First-principles data

We ran binary-encounter-Bethe (BEB) theory on G0W0 levels//ωB97X-D3(BJ) on gaseous GaMe(CF3) (name: methyl(trifluoromethyl)gallium) (remark: this method missed its lab check) and found that its peak electron-impact TICS is 11.3 Å².